First-principles data

trigonal Ge1 Si7 in P3m1, trigonal by PBEsol -> shear modulus (Hill average) 59.45 GPa, Young's modulus (Hill average) 146.4 GPa, elastic constant C11 180.3 GPa, elastic constant C12 52.81 GPa, elastic constant C13 35.97 GPa
cubic Ag1 Al1 Cu1 in F-43m, cubic by SCAN -> density of states within about 0.2 eV of the Fermi level 0.370 states/eV per atom, mean Fermi velocity 11.94 10⁵ m/s
alpha-NiS in P63/mmc, at 10 GPa by PBEsol -> change in volume -5.341 %
tetragonal N3 Sc2 Y1 in I4/mmm, tetragonal by PET-OMAD-S (machine-learned potential) -> elastic constant C44 143.0 GPa, Poisson's ratio (Hill average) 0.185, longitudinal speed of sound in a polycrystal 8.700 km/s, transverse speed of sound in a polycrystal 5.410 km/s, elastic Debye temperature 769.4 K